| formula | system | theory | remark | effective piezoelectric coefficient d33,f of a clamped film along the film normal [pm/V] |
|---|---|---|---|---|
| wurtzite AlN with Mg on 8.33% of the cation sites and Hf on 8.33% of the cation sites | (0001) film at +1% biaxial strain, one quasi-random Al40Mg4Hf4N48 cell, single domain | PBEsol | the same calculation in r2SCAN+rVV10 missed its lab check | 9.06 |
| ZrO2 in the polar orthorhombic Pca2_1 phase | (101) film at -2% biaxial strain, single domain, axis 1 the long one and 3 along the polarization as counted from fluorite | LDA | not checked against measurements | -5.26 |
| polar orthorhombic (Pca21) HfO2 with Sr on 3.12% of the cation sites and compensating vacancies on 1.56% of the O sites | (111) film at -2% biaxial strain, one quasi-random Hf31SrO63 cell, single domain, axis 1 the long one and 3 along the polarization as counted from fluorite | r2SCAN | not checked against measurements | -3.69 |
| wurtzite ZnO with 16.7% Mg on the cation sublattice | (0001) film at -1% biaxial strain, one quasi-random Zn40Mg8O48 cell, single domain | r2SCAN | the same calculation in r2SCAN+rVV10 missed its lab check | 5.12 |
| Pca2₁ ZrO2 with 12.5% Ti on the cation sites | (111) film at +2% biaxial strain, one quasi-random Zr28Ti4O64 cell, single domain, axis 1 the long one and 3 along the polarization as counted from fluorite | LDA | not checked against measurements | -1.72 |
| Pca2₁ ZrO2 with 6.25% Ti on the cation sites | (001) film at -2% biaxial strain, one quasi-random Zr30Ti2O64 cell, single domain, axis 1 the long one and 3 along the polarization as counted from fluorite | PBEsol | not checked against measurements | -2.35 |
| polar orthorhombic (Pca21) Hf0.5Zr0.5O2 with Sc on 6.25% of the cation sites and compensating vacancies on 1.56% of the O sites | (001) film at +2% biaxial strain, one quasi-random Hf15Zr15Sc2O63 cell, single domain, axis 1 the long one and 3 along the polarization as counted from fluorite | r2SCAN+rVV10 | not checked against measurements | -5.42 |
| wurtzite AlN co-doped with Ca (8.33% of cation sites) and Ti (8.33% of cation sites) | (0001) film at +2% biaxial strain, one quasi-random Al40Ca4Ti4N48 cell, single domain | r2SCAN | the same calculation in r2SCAN+rVV10 missed its lab check | 8.48 |
| wurtzite AlN with Mg on 16.7% of the cation sites and Zr on 16.7% of the cation sites | (0001) film at 0% biaxial strain, one quasi-random Al32Mg8Zr8N48 cell, single domain | r2SCAN | the same calculation in r2SCAN+rVV10 missed its lab check | 9.78 |
| wurtzite Al0.75Sc0.25N with Hf on 6.25% of the cation sites and compensating vacancies on 2.08% of the cation sites | (0001) film at -3% biaxial strain, one quasi-random Al32Sc12Hf3N48 cell, single domain | r2SCAN | the same calculation in r2SCAN+rVV10 missed its lab check | 6.44 |
| wurtzite Al0.75Sc0.25N with 8.33% Ga on the cation sublattice | (0001) film at -1% biaxial strain, one quasi-random Al32Sc12Ga4N48 cell, single domain | LDA | the same calculation in r2SCAN+rVV10 missed its lab check | 7.49 |
| wurtzite GaN co-doped with Zn (16.7% of cation sites) and Si (16.7% of cation sites) | (0001) film at +2% biaxial strain, one quasi-random Ga32Zn8Si8N48 cell, single domain | LDA | the same calculation in r2SCAN+rVV10 missed its lab check | 2.90 |
| polar orthorhombic (Pca21) ZrO2 with Ge on 6.25% of the cation sites | (001) film at -1% biaxial strain, one quasi-random Zr30Ge2O64 cell, single domain, axis 1 the long one and 3 along the polarization as counted from fluorite | r2SCAN | not checked against measurements | -3.71 |
| gadolinium-doped ZrO2 in the polar Pca2_1 phase, Gd on 6.25% of cation sites with compensating V_O on 1.56% of O sites | (001) film at +3% biaxial strain, one quasi-random Zr30Gd2O63 cell, single domain, axis 1 the long one and 3 along the polarization as counted from fluorite | r2SCAN+rVV10 | not checked against measurements | -6.81 |
| wurtzite Al0.67Sc0.33N with 16.7% B on the cation sublattice | (0001) film at +3% biaxial strain, one quasi-random Al24Sc16B8N48 cell, single domain | r2SCAN | the same calculation in r2SCAN+rVV10 missed its lab check | 19.08 |
| wurtzite ZnO | (0001) film at -3% biaxial strain, single domain | PBEsol | not checked against measurements; may be wrong, to judge by measurements | 3.38 |